Simulation summary

Calculations on gaseous In(thd) (thd: 2,2,6,6-tetramethyl-3,5-heptanedionato) with ωB97M-V//PBE0-D3(BJ) yield a ground-state multiplicity of 1.

Calculations on the gas-phase reaction HfCl3 → HfCl2 + Cl with ωB97M(2)//PBE0-D3(BJ) (remark: not checked against measurements) yield a bond strength as the dissociation enthalpy at T = 298 K of 498.9 kJ/mol.

With r²SCAN+rVV10, we obtain for a t-ZrO2 (101) slab in vacuum (P42/nmc, 3 cation layers) (4 O removed from each face of the 45 Å² slab cell with 2 F added for each one, indexed using cell edges of 3.6, 3.6 and 5.2 Å) (remark: not checked against measurements; it may have no barrier to the lower form; only metastable) a longitudinal surface stress along the 7.19 Å edge of the surface cell (negative if compressive) of -3.48 N/m, a diagonal component of the surface stress tensor perpendicular to the 7.19 Å lattice vector (tension taken as positive) of -3.92 N/m and an unsigned shear surface stress along the cell's 7.19 Å side of 0.00 N/m.

Calculations on an O vacancy near the interface of monoclinic ZrO2(001) on amorphous SiO2 (1.5 Å into the monoclinic ZrO2 from interface 1, at a site bonded to 3 Zr) with HISS (remark: one site in one model; one charge is only metastable; the same calculation in HSE06 missed its lab check) yield a trap energy above the monoclinic ZrO2 valence band, -1/-2 transition of 6.46 eV.

With harmonic transition-state theory on RPBE//rev-vdW-DF2, we obtain for cleavage of hydrogen from surface-bound CHNH, with HCN and H both staying adsorbed, on θ-CuAl2(001) terminated by aluminum a log10 of the forward rate constant in s⁻¹ at 200 °C of -2.8, a log10 of the forward rate constant in s⁻¹ at 300 °C of 0.0 and a log10 of the forward rate constant in s⁻¹ at 400 °C of 2.0.

With scalar-relativistic r²SCAN, we obtain for a two-atom system of uncharged Cr and Hf in free space (lowest-lying state found, classical elastic scattering, repulsive part of the interaction, Cr initially at rest, vs. Hf lab kinetic energy) (remark: not checked against measurements) a nuclear stopping cross section per target atom at a projectile energy of 443 eV of 591 eV Å², a nuclear stopping cross section per target atom at a projectile energy of 1330 eV of 1170 eV Å², a nuclear stopping cross section per target atom at a projectile energy of 4433 eV of 2290 eV Å² and a nuclear stopping cross section per target atom at a projectile energy of 13298 eV of 3750 eV Å².

With rev-vdW-DF2//r²SCAN+rVV10, we obtain for (cyclopentadienyl)tris(dimethylamido)zirconium adsorbed on a full inhibitor layer of aniline (bound by aniline → C6H6N* + ½ H2; 2.0 per nm²) on bare W(110) (1.48 nm² cell) (remark: not checked against measurements; its electronic state is in doubt) an adsorption energy for molecular (undissociated) adsorption, negative if favourable of -0.96 eV.

Calculations on Ti(NMe2)4 adsorbed on bare amorphous InGaZnO4 (adsorbed without dissociation, 0.86/nm²) with rev-vdW-DF2//r²SCAN+rVV10 (remark: not checked against measurements; one small patch, and a learned potential made the glass; at best metastable, as a reacted form is lower in r2SCAN+rVV10) yield an energy of adsorption, negative when adsorption is favorable of -2.86 eV.

With LAK + Boltzmann transport with a constant relaxation time, we obtain for orthorhombic HfAu3 in Pmmn (structure optimized with r2SCAN, axes chosen so that b > c > a) (remark: the same calculation in r2SCAN missed its lab check on Hall coefficients for a constant mean free path; a component's sign depends on the scattering that is assumed; so anisotropic that a polycrystal's value can lie far from the mean) an ordinary RH (B ∥ a, B → 0, 295 K) of -3.78 ×10⁻¹⁰ m³/C, a normal Hall coefficient at 295 K (low field along b, negative for n-type conduction) of -1.46 ×10⁻¹⁰ m³/C, a low-field ordinary Hall coefficient RH at 295 K for B ∥ c of -1.09 ×10⁻¹⁰ m³/C and a directional mean of the ordinary Hall coefficient for ωcτ ≪ 1 at 295 K (RH < 0 for electrons) of -2.11 ×10⁻¹⁰ m³/C.

Calculations on CCN* → CN* + C* on the Si-terminated (011) surface of MnP-type RhSi (b < a < c) with harmonic transition-state theory on r²SCAN+rVV10//rev-vdW-DF2 (remark: the same calculation in rev-vdW-DF2 missed its lab check on barriers) yield a log10 of the forward rate constant in s⁻¹ at 200 °C of -8.1, a log10 of the forward rate constant in s⁻¹ at 300 °C of -4.4, a log10 of the forward rate constant in s⁻¹ at 400 °C of -1.8 and a log10 of the backward rate constant in site⁻¹ s⁻¹ at 300 °C and unit coverages of -0.6.

Calculations on an N vacancy with added O near the interface of Al2O3 on GaN(0001) (d = 1.5 Å into GaN, interface 1: Ga-polar GaN(0001)/Al2O3) with HSE06 (remark: one site in one model) yield a net spin magnetic moment in charge state 0 of 1 Bohr magnetons, a closest-neighbor bond length of the O atom, to Ga, charge state 0 of 1.901 Å, an atomic charge of O in the intrinsic atomic orbital basis, charge state 0 of -0.73 e and a peak single-atom spin from Hirshfeld population analysis, on Ga, in the 0 charge state of 0.31 Bohr magnetons.

With rev-vdW-DF2, we obtain for acetone adsorbed on bare Co(0001) (adsorbed without dissociation, 1.19/nm²) a minimum C-Co distance between adsorbate C and surface Co of 2.01 Å.